Calculations on Cd1 Cl1 Hg1 P1 [R3m] with r²SCAN+D3(BJ) (remark: doubtful: it includes the strain energy of another functional's geometry) yield a formation energy of -0.3 eV atom⁻¹.
With PET-OMat-S (machine-learned potential), we obtain for LiFe6Si3Ge [R3m] a formation energy of -0.3 eV atom⁻¹.
With LAK, we obtain for Li2TaNbO6 [R3] a formation energy of -2.9 eV atom⁻¹.
Calculations on SnGeTeSe [Cm] with r²SCAN yield a formation energy of -0.2 eV atom⁻¹.
Calculations on Ta1 W2 [Fmmm] with WC (remark: doubtful: it includes the strain energy of another functional's geometry) yield a formation energy of -0.1 eV atom⁻¹.
Calculations on Fe4 Ni1 [I4/m] with GGA-PBEsol yield a formation energy of 0.0 eV atom⁻¹.
Calculations on Sb4 Se1 Te5 [C2/m] with r²SCAN+rVV10 (remark: doubtful: it includes the strain energy of another functional's geometry) yield a formation energy of -0.2 eV atom⁻¹.
With GGA-PBEsol, we obtain for Cd4 Se3 Te3 Zn2 [Cm] a formation energy of -0.5 eV atom⁻¹.